Computed values

LiAlSe2 (Pna2_1), temperature: 300, mass of: Al, mass: 114.8 / Boltzmann equation in r²SCAN, with Al's mass set to 114.8 / relative coherence contribution to the lattice thermal conductivity at 300 K (BTE, r2SCAN, one element's mass changed): 1.47 % / four-phonon contribution to the total scattering rate of heat-carrying phonons at 300 K with one element's mass modified (BTE, r2SCAN): 12.5 % / phonon MFP at 50% κL accumulation at 300 K from the r2SCAN BTE with the atomic mass of one element modified: 113.7 nm / κph,a (300 K, r2SCAN BTE, modified mass for one atomic species): 7.19 W/m·K / κl,b (300 K, BTE, r2SCAN, mass substitution on one element): 7.03 W/m·K / r²SCAN Boltzmann transport lattice thermal conductivity κ_lat along c at 300 K with an artificial mass for one element: 8.11 W/m·K
SrAl2O4 (P2_1/c), temperature: 300, mass of: Sr, mass: 23.0 / Boltzmann equation in r²SCAN, with Sr's mass set to 23 / relative coherence contribution to the lattice thermal conductivity at 300 K (BTE, r2SCAN, one element's mass changed): 26.60 % / four-phonon contribution to the total scattering rate of heat-carrying phonons at 300 K with one element's mass modified (BTE, r2SCAN): 11.3 % / phonon MFP at 50% κL accumulation at 300 K from the r2SCAN BTE with the atomic mass of one element modified: 28.4 nm / κph,a (300 K, r2SCAN BTE, modified mass for one atomic species): 3.13 W/m·K / κl,b (300 K, BTE, r2SCAN, mass substitution on one element): 3.45 W/m·K / r²SCAN Boltzmann transport lattice thermal conductivity κ_lat along c at 300 K with an artificial mass for one element: 3.20 W/m·K
ZnIn2SnP4 (I-42m), temperature: 300, mass of: P, mass: 75.0 / Boltzmann equation in r²SCAN+rVV10, with P's mass set to 75 / relative coherence contribution to the lattice thermal conductivity at 300 K (BTE, r2SCAN, one element's mass changed): 0.67 % / four-phonon contribution to the total scattering rate of heat-carrying phonons at 300 K with one element's mass modified (BTE, r2SCAN): 10.6 % / phonon MFP at 50% κL accumulation at 300 K from the r2SCAN BTE with the atomic mass of one element modified: 331.2 nm / κph,a (300 K, r2SCAN BTE, modified mass for one atomic species): 22.07 W/m·K / κl,b (300 K, BTE, r2SCAN, mass substitution on one element): 22.07 W/m·K / r²SCAN Boltzmann transport lattice thermal conductivity κ_lat along c at 300 K with an artificial mass for one element: 22.21 W/m·K
Cu2BeSnTe4 (I-4), temperature: 300, mass of: Be, mass: 65.4 / Boltzmann equation in r²SCAN+rVV10, with Be's mass set to 65.4 / relative coherence contribution to the lattice thermal conductivity at 300 K (BTE, r2SCAN, one element's mass changed): 0.83 % / four-phonon contribution to the total scattering rate of heat-carrying phonons at 300 K with one element's mass modified (BTE, r2SCAN): 13.6 % / phonon MFP at 50% κL accumulation at 300 K from the r2SCAN BTE with the atomic mass of one element modified: 118.3 nm / κph,a (300 K, r2SCAN BTE, modified mass for one atomic species): 9.65 W/m·K / κl,b (300 K, BTE, r2SCAN, mass substitution on one element): 9.65 W/m·K / r²SCAN Boltzmann transport lattice thermal conductivity κ_lat along c at 300 K with an artificial mass for one element: 8.41 W/m·K
Cs2S2 (Immm), temperature: 300, mass of: S, mass: 127.6 / Boltzmann equation in r²SCAN, with S's mass set to 127.6 / relative coherence contribution to the lattice thermal conductivity at 300 K (BTE, r2SCAN, one element's mass changed): 6.58 % / four-phonon contribution to the total scattering rate of heat-carrying phonons at 300 K with one element's mass modified (BTE, r2SCAN): 15.1 % / phonon MFP at 50% κL accumulation at 300 K from the r2SCAN BTE with the atomic mass of one element modified: 16.3 nm / κph,a (300 K, r2SCAN BTE, modified mass for one atomic species): 1.35 W/m·K / κl,b (300 K, BTE, r2SCAN, mass substitution on one element): 0.70 W/m·K / r²SCAN Boltzmann transport lattice thermal conductivity κ_lat along c at 300 K with an artificial mass for one element: 0.73 W/m·K
karrooite (MgTi2O5), temperature: 300, mass of: Mg, mass: 55.9 / Boltzmann equation in r²SCAN, with Mg's mass set to 55.9 / relative coherence contribution to the lattice thermal conductivity at 300 K (BTE, r2SCAN, one element's mass changed): 7.66 % / four-phonon contribution to the total scattering rate of heat-carrying phonons at 300 K with one element's mass modified (BTE, r2SCAN): 7.0 % / phonon MFP at 50% κL accumulation at 300 K from the r2SCAN BTE with the atomic mass of one element modified: 54.4 nm / κph,a (300 K, r2SCAN BTE, modified mass for one atomic species): 9.66 W/m·K / κl,b (300 K, BTE, r2SCAN, mass substitution on one element): 8.37 W/m·K / r²SCAN Boltzmann transport lattice thermal conductivity κ_lat along c at 300 K with an artificial mass for one element: 8.72 W/m·K
CuBe2GaS4 (I-42m), temperature: 300, mass of: S, mass: 33.0 / Boltzmann equation in r²SCAN, with S's mass set to 33 / relative coherence contribution to the lattice thermal conductivity at 300 K (BTE, r2SCAN, one element's mass changed): 0.73 % / four-phonon contribution to the total scattering rate of heat-carrying phonons at 300 K with one element's mass modified (BTE, r2SCAN): 10.1 % / phonon MFP at 50% κL accumulation at 300 K from the r2SCAN BTE with the atomic mass of one element modified: 180.5 nm / κph,a (300 K, r2SCAN BTE, modified mass for one atomic species): 21.35 W/m·K / κl,b (300 K, BTE, r2SCAN, mass substitution on one element): 21.35 W/m·K / r²SCAN Boltzmann transport lattice thermal conductivity κ_lat along c at 300 K with an artificial mass for one element: 17.79 W/m·K
orthorhombic ZnSiN2 (Pna2_1), temperature: 300, grain: 20, mass of: Zn, mass: 12.0 / Boltzmann equation in r²SCAN+rVV10, with Zn's mass set to 12 / relative coherence contribution to the lattice thermal conductivity at 300 K (BTE, r2SCAN, one element's mass changed): 0.22 % / four-phonon contribution to the total scattering rate of heat-carrying phonons at 300 K with one element's mass modified (BTE, r2SCAN): 2.6 % / phonon MFP at 50% κL accumulation at 300 K from the r2SCAN BTE with the atomic mass of one element modified: 287.9 nm / κph,a (300 K, r2SCAN BTE, modified mass for one atomic species): 124.85 W/m·K / κl,b (300 K, BTE, r2SCAN, mass substitution on one element): 126.54 W/m·K / r²SCAN Boltzmann transport lattice thermal conductivity κ_lat along c at 300 K with an artificial mass for one element: 142.59 W/m·K
chalcopyrite MgSiAs2, temperature: 300, mass of: Mg, mass: 112.4 / Boltzmann equation in r²SCAN+rVV10, with Mg's mass set to 112.4 / relative coherence contribution to the lattice thermal conductivity at 300 K (BTE, r2SCAN, one element's mass changed): 1.06 % / four-phonon contribution to the total scattering rate of heat-carrying phonons at 300 K with one element's mass modified (BTE, r2SCAN): 8.9 % / phonon MFP at 50% κL accumulation at 300 K from the r2SCAN BTE with the atomic mass of one element modified: 230.6 nm / κph,a (300 K, r2SCAN BTE, modified mass for one atomic species): 10.40 W/m·K / κl,b (300 K, BTE, r2SCAN, mass substitution on one element): 10.40 W/m·K / r²SCAN Boltzmann transport lattice thermal conductivity κ_lat along c at 300 K with an artificial mass for one element: 9.25 W/m·K
Sc2GeTe4 (C2/m), temperature: 300, mass of: Ge, mass: 40.1 / Boltzmann equation in r²SCAN+rVV10, with Ge's mass set to 40.1 / relative coherence contribution to the lattice thermal conductivity at 300 K (BTE, r2SCAN, one element's mass changed): 11.45 % / four-phonon contribution to the total scattering rate of heat-carrying phonons at 300 K with one element's mass modified (BTE, r2SCAN): 11.2 % / phonon MFP at 50% κL accumulation at 300 K from the r2SCAN BTE with the atomic mass of one element modified: 16.6 nm / κph,a (300 K, r2SCAN BTE, modified mass for one atomic species): 1.26 W/m·K / κl,b (300 K, BTE, r2SCAN, mass substitution on one element): 2.25 W/m·K / r²SCAN Boltzmann transport lattice thermal conductivity κ_lat along c at 300 K with an artificial mass for one element: 1.43 W/m·K
kesterite Cu2ZnSiTe4, temperature: 300, mass of: Cu, mass: 107.9 / Boltzmann equation in r²SCAN+rVV10, with Cu's mass set to 107.9 / relative coherence contribution to the lattice thermal conductivity at 300 K (BTE, r2SCAN, one element's mass changed): 1.23 % / four-phonon contribution to the total scattering rate of heat-carrying phonons at 300 K with one element's mass modified (BTE, r2SCAN): 11.8 % / phonon MFP at 50% κL accumulation at 300 K from the r2SCAN BTE with the atomic mass of one element modified: 212.0 nm / κph,a (300 K, r2SCAN BTE, modified mass for one atomic species): 5.78 W/m·K / κl,b (300 K, BTE, r2SCAN, mass substitution on one element): 5.78 W/m·K / r²SCAN Boltzmann transport lattice thermal conductivity κ_lat along c at 300 K with an artificial mass for one element: 5.74 W/m·K
K2CuNbSe4 (Fddd), temperature: 300, mass of: K, mass: 85.5 / Boltzmann equation in r²SCAN, with K's mass set to 85.5 / relative coherence contribution to the lattice thermal conductivity at 300 K (BTE, r2SCAN, one element's mass changed): 28.11 % / four-phonon contribution to the total scattering rate of heat-carrying phonons at 300 K with one element's mass modified (BTE, r2SCAN): 24.2 % / phonon MFP at 50% κL accumulation at 300 K from the r2SCAN BTE with the atomic mass of one element modified: 2.7 nm / κph,a (300 K, r2SCAN BTE, modified mass for one atomic species): 0.82 W/m·K / κl,b (300 K, BTE, r2SCAN, mass substitution on one element): 0.31 W/m·K / r²SCAN Boltzmann transport lattice thermal conductivity κ_lat along c at 300 K with an artificial mass for one element: 0.23 W/m·K
wurtzite MgTe, temperature: 300, mass of: Mg, mass: 127.6 / Boltzmann equation in r²SCAN+rVV10, with Mg's mass set to 127.6 / relative coherence contribution to the lattice thermal conductivity at 300 K (BTE, r2SCAN, one element's mass changed): 0.51 % / four-phonon contribution to the total scattering rate of heat-carrying phonons at 300 K with one element's mass modified (BTE, r2SCAN): 20.2 % / phonon MFP at 50% κL accumulation at 300 K from the r2SCAN BTE with the atomic mass of one element modified: 114.4 nm / κph,a (300 K, r2SCAN BTE, modified mass for one atomic species): 7.35 W/m·K / κl,b (300 K, BTE, r2SCAN, mass substitution on one element): 7.35 W/m·K / r²SCAN Boltzmann transport lattice thermal conductivity κ_lat along c at 300 K with an artificial mass for one element: 7.68 W/m·K
ordered ZnGeAs0.5P1.5 (C2), temperature: 300, mass of: As, mass: 31.0 / Boltzmann equation in r²SCAN, with As's mass set to 31 / relative coherence contribution to the lattice thermal conductivity at 300 K (BTE, r2SCAN, one element's mass changed): 0.29 % / four-phonon contribution to the total scattering rate of heat-carrying phonons at 300 K with one element's mass modified (BTE, r2SCAN): 9.1 % / phonon MFP at 50% κL accumulation at 300 K from the r2SCAN BTE with the atomic mass of one element modified: 446.7 nm / κph,a (300 K, r2SCAN BTE, modified mass for one atomic species): 38.34 W/m·K / κl,b (300 K, BTE, r2SCAN, mass substitution on one element): 34.58 W/m·K / r²SCAN Boltzmann transport lattice thermal conductivity κ_lat along c at 300 K with an artificial mass for one element: 38.10 W/m·K
Mg2SeS (P-4m2), temperature: 300, grain: 20, mass of: Mg, mass: 65.4 / Boltzmann equation in r²SCAN, with Mg's mass set to 65.4 / relative coherence contribution to the lattice thermal conductivity at 300 K (BTE, r2SCAN, one element's mass changed): 0.48 % / four-phonon contribution to the total scattering rate of heat-carrying phonons at 300 K with one element's mass modified (BTE, r2SCAN): 10.6 % / phonon MFP at 50% κL accumulation at 300 K from the r2SCAN BTE with the atomic mass of one element modified: 91.7 nm / κph,a (300 K, r2SCAN BTE, modified mass for one atomic species): 16.42 W/m·K / κl,b (300 K, BTE, r2SCAN, mass substitution on one element): 16.42 W/m·K / r²SCAN Boltzmann transport lattice thermal conductivity κ_lat along c at 300 K with an artificial mass for one element: 13.69 W/m·K
TiSi2O6 (C2/c), temperature: 300, grain: 20, mass of: Si, mass: 72.6 / Boltzmann equation in r²SCAN, with Si's mass set to 72.6 / relative coherence contribution to the lattice thermal conductivity at 300 K (BTE, r2SCAN, one element's mass changed): 4.13 % / four-phonon contribution to the total scattering rate of heat-carrying phonons at 300 K with one element's mass modified (BTE, r2SCAN): 9.6 % / phonon MFP at 50% κL accumulation at 300 K from the r2SCAN BTE with the atomic mass of one element modified: 40.7 nm / κph,a (300 K, r2SCAN BTE, modified mass for one atomic species): 8.55 W/m·K / κl,b (300 K, BTE, r2SCAN, mass substitution on one element): 8.15 W/m·K / r²SCAN Boltzmann transport lattice thermal conductivity κ_lat along c at 300 K with an artificial mass for one element: 13.28 W/m·K